DFT results

| crystal | space group | case | theory | remark | result |
|---|---|---|---|---|---|
| PbV4O9 | P4/n | temperature: 300 | r2SCAN+U | without scattering by spins | r2SCAN+U Boltzmann-transport lattice thermal conductivity κ$_{l}$ along the highest-κ direction at 300 K 5.09 W m⁻¹ K⁻¹; directionally averaged isotopically pure lattice thermal conductivity κ$_{lat}$ at 300 K from the Boltzmann transport equation with r²SCAN+U 4.15 W m⁻¹ K⁻¹; lattice thermal conductivity along the a axis at 300 K from the Boltzmann transport equation with r2SCAN+U 5.09 W m⁻¹ K⁻¹; b-axis κ$_{L}$ at 300 K from the phonon BTE with r2SCAN+U 5.09 W m⁻¹ K⁻¹; c-axis lattice thermal conductivity at 300 K from the Boltzmann transport equation with r2SCAN+U 2.20 W m⁻¹ K⁻¹ |
| dicesium tetramolybdate | R3 | temperature: 300 | r2SCAN+U | - | r2SCAN+U Boltzmann-transport lattice thermal conductivity κ$_{l}$ along the highest-κ direction at 300 K 1.78 W m⁻¹ K⁻¹; directionally averaged isotopically pure lattice thermal conductivity κ$_{lat}$ at 300 K from the Boltzmann transport equation with r²SCAN+U 1.37 W m⁻¹ K⁻¹; four-phonon scattering fraction for heat-carrying modes at 300 K from the Boltzmann transport equation with r2SCAN+U 12.0 %; mean free path at which the normalized cumulative κ$_{ph}$ reaches 0.5 at 300 K in r²SCAN+U BTE calculations 12.1 nm; lattice thermal conductivity along the a axis at 300 K from the Boltzmann transport equation with r2SCAN+U 1.78 W m⁻¹ K⁻¹; b-axis κ$_{L}$ at 300 K from the phonon BTE with r2SCAN+U 1.78 W m⁻¹ K⁻¹ |